Computed values

crystal; space group; case; theory; remark; rigid ΔW_sep per Nb atom (doped minus pure crystal) [eV]; peak cohesive stress in unrelaxed cleavage, approximated by the stress at r2SCAN's peak-stress opening [GPa]; relative shift of the maximum traction from the pure-crystal value, estimated at the opening of maximum traction in r2SCAN [%]
Ru; #194; (0001) cleavage with Nb replacing Ru atoms at the fracture plane, 3.95 Nb per nm² or 1 per 4 primitive cells of the plane, neutral cell, cut between atomic planes 2.13 Å apart; PBEsol on rescaled r2SCAN geometries; not checked against measurements; -0.20; 40.5; -3.7